{"formula": "Hf(OMe)4 adsorbed on Si0.5Ge0.5(100)-(2×1), with one H on each dimer atom", "case": "coverage 0.82 per nm², reacted: its Hf on 1 Ge, 1 of its O on 1 Si, inserted into a surface bond, and in the surface 1 Ge-Si bond opened", "xc": "r²SCAN+rVV10", "remark": "not checked against measurements; one random arrangement of the alloy; counts from the monomer, though the vapour can be largely dimers; other products may be lower", "reactive adsorption energy from the gas (negative if exothermic) [eV]": -0.62}
{"formula": "HCHO adsorbed on the clean Ir(111) surface", "case": "coverage 0.98 per nm², reacted: split into CHO (on Ir) and H (on Ir), 1 C-H bond opened", "xc": "r²SCAN+rVV10", "remark": "this method missed its lab check; other products may be lower", "reactive adsorption energy from the gas (negative if exothermic) [eV]": -1.77}
{"formula": "adsorbed atomic N on substrate-free monolayer WS₂", "case": "coverage 0.72 per nm², reacted: NS (with S from the surface, on W)", "xc": "RPBE-D3//r²SCAN+rVV10", "remark": "not checked against measurements; other products may be lower", "reactive adsorption energy from the gas (negative if exothermic) [eV]": -2.85}
{"formula": "EtOH adsorbed on hydroxylated wurtzite ZnO(0001), with 5.6 bridging OH per nm²", "case": "coverage 0.92 per nm², reacted: split into C2H5O (on Zn) and H (on O), 1 O-H bond opened", "xc": "RPBE-D3//r²SCAN+rVV10", "remark": "not checked against measurements; the slab has an unscreened polarization field; other products may be lower", "reactive adsorption energy from the gas (negative if exothermic) [eV]": -1.44}
{"formula": "SiCl2 adsorbed on bare NiSi(010), in the setting Pnma, whose b is the shortest axis", "case": "coverage 0.89 per nm², reacted: split into SiCl (on Ni and Si) and Cl (on Si), 1 Si-Cl bond opened", "xc": "rev-vdW-DF2", "remark": "not checked against measurements; the thin slab distorts; the surface is metastable, as it has a lower form; other products may be lower", "reactive adsorption energy from the gas (negative if exothermic) [eV]": -3.08}
{"formula": "SiH₄ on a (2×1)-O overlayer at threefold hollows on W(110), θ_O = 1/2 ML", "case": "coverage 0.88 per nm², reacted: split into SiH3 (on W) and H (on W), 1 Si-H bond opened", "xc": "RPBE", "remark": "not checked against measurements; other products may be lower", "reactive adsorption energy from the gas (negative if exothermic) [eV]": -0.67}
{"formula": "tricarbonyl(2,3-dimethylbutadiene)ruthenium adsorbed on bare RuAl(110)", "case": "coverage 1.00 per nm², reacted: split into RuC8H10O2 (on Al and Ru) and CO (on Ru), 1 Ru-C bond opened", "xc": "rev-vdW-DF2", "remark": "the same calculation in r2SCAN+rVV10 missed its lab check; other products may be lower", "reactive adsorption energy from the gas (negative if exothermic) [eV]": -4.10}
{"formula": "Si(100)-(2×1) with one OH and one H on each dimer (OH all on the same side of the row) and adsorbed COS", "case": "coverage 0.85 per nm², reacted: its O on 1 Si, its C on 1 Si, inserted into a surface bond, and in the surface 1 Si-Si bond opened", "xc": "r²SCAN+rVV10", "remark": "not checked against measurements; other products may be lower", "reactive adsorption energy from the gas (negative if exothermic) [eV]": -0.61}